compound; symmetry; system; functional; remark; E_b,p (classical, CC diagram, q = 0 before capture) [eV]; Marcus-theory energy barrier to hole capture, initial charge 0 [eV]
β-Ga2O3; C2/m; vacancy of Ga next to interstitial H, on the Ga site with 4 O neighbours at a mean 1.84 Å, net spin 1 μB at charge +1 and 2 μB at charge 0, in a metastable form at charge +1; HSE06; "may be a broken-symmetry spin state; one charge is never the lowest (negative U); the spin is unsure; the host also self-traps holes; such barriers missed their lab check, and real ones can be far lower"; 0.01; 0.02